Simulation summary

Formula  Space group  Case  Method  Remark  Defect formation energy [eV]
marcasite-type copper diselenide  -  neutral Se-on-Cu antisite defect, Se-rich environment, 24 atoms per supercell  DFT-PBEsol  -  1.1
SnGe<sub>7</sub> (tin germanide)  Amm2  neutral Ge monovacancy (site 2 of 5), Sn-rich environment, 32 atoms per supercell  DFT-PBE  -  1.6
cubic NaBaCeAsO6  F-43m, #216  neutral missing Na atom, 40-atom supercell, elemental reference states  SevenNet-l3i5 (machine-learned potential)  -  3.2
MgZnO<sub>2</sub> (magnesium zinc oxide)  C2/m  neutral O monovacancy (next to 4 Mg and 2 Zn), 24-atom simulation cell, with respect to the elemental phases  SevenNet-l3i5 (machine-learned potential)  -  5.6
Pb3STe2  I4/mmm  neutral Pb vacancy (next to 1 S and 5 Te), 30-atom cell, from the pure elements  DFT-PBE  doubtful: it includes the strain energy of another functional's geometry  1.5
In<sub>3</sub>GaP<sub>2</sub>As<sub>2</sub>  P3m1  neutral Ga interstitial, 32-atom simulation cell, with respect to the elemental phases  DFT (LDA)  doubtful: it includes the strain energy of another functional's geometry  1.7
Ga<sub>5</sub>N<sub>2</sub>P<sub>2</sub>As  R3m  neutral P monovacancy (site 2 of 2), 40-atom simulation cell, with respect to the elemental phases  DFT-r2SCAN  -  3.0
hafnium oxide  P4<sub>2</sub>/nmc  neutral O monovacancy, O-rich environment, 24 atoms per supercell  DFT (LDA)  -  6.8
In<sub>2</sub>TeSe  Pmn2<sub>1</sub>  neutral In monovacancy (site 1 of 4), 32-atom simulation cell, with respect to the elemental phases  DFT (LDA)  doubtful  1.8
IrPt<sub>3</sub>Si<sub>4</sub> (iridium platinum silicide)  Pm  neutral Ir monovacancy, 32-atom simulation cell, with respect to the elemental phases  DFT-PBE  -  1.9
sulvanite-type copper tantalum selenide  -  neutral Cu monovacancy, 32-atom simulation cell, with respect to the elemental phases  MACE-MPA-0 (machine-learned potential)  -  0.7
La<sub>2</sub>TiMoN<sub>4</sub> (lanthanum titanium molybdenum nitride)  P-6m2  neutral Ti-on-Mo antisite defect, 32-atom simulation cell, with respect to the elemental phases  DFT-r2SCAN  doubtful: it includes the strain energy of another functional's geometry  -2.5
AuGa<sub>8</sub>Sb (gold gallium antimonide)  C2  neutral Sb-on-Ga antisite defect (7-fold site), 30-atom simulation cell, with respect to the elemental phases  DFT-r2SCAN  doubtful: it includes the strain energy of another functional's geometry  0.1
WMoSe<sub>4</sub> (tungsten molybdenum selenide)  P-6m2  neutral Se-on-W antisite defect, 24-atom simulation cell, with respect to the elemental phases  DFT (LDA)  -  4.9
niobium phosphide  I4<sub>1</sub>md  neutral P monovacancy, Nb-rich environment, 36 atoms per supercell  DFT-PBE  doubtful  1.9
intermetallic CaCu<sub>5</sub>  P6/mmm  neutral Cu monovacancy (8-fold site), Cu-rich environment, 36 atoms per supercell  PET-MAD-S 1.6 (machine-learned potential)  -  1.2
SiGe  R3m  neutral Ge-on-Si antisite defect (next to 1 Ge and 3 Si), biaxially strained by +2.4% in the (0001) plane ({111} in cubic notation), cell of 32 atoms, silicon-rich conditions  DFT-PBEsol  -  -0.1
CrOCl  Pmmn  neutral O interstitial, 24-atom cell, from the pure elements  r2SCAN+rVV10  -  0.6
intermetallic LiZn<sub>3</sub>  P6<sub>3</sub>/mmc  neutral Zn monovacancy, Zn-rich environment, 24 atoms per supercell  DFT-PBE  -  0.9
fluorite-type strontium chloride  Fm-3m  neutral H at an interstitial site, Sr-rich environment, 24 atoms per supercell  MACE-MPA-0 (machine-learned potential)  -  2.3
magnesium metagermanate  R32  neutral O monovacancy (next to 2 Ge and 2 Mg), 40-atom simulation cell, with respect to the elemental phases  DFT-PBEsol  -  5.4
Ca<sub>3</sub>AsCl<sub>3</sub>  Pm-3m  neutral Cl monovacancy, 28-atom simulation cell, with respect to the elemental phases  MACE-MPA-0 (machine-learned potential)  -  4.4
ZrTiSi2  Pmn21  neutral Si vacancy (next to 2 Si, 4 Ti and 3 Zr), 32-atom cell, from the pure elements  DFT-PBE  doubtful: it includes the strain energy of another functional's geometry  2.7
diamond-cubic Ge  Fd-3m  neutral Ge interstitial, 32-atom cell, from the pure elements  PET-OMat-S (machine-learned potential)  -  3.0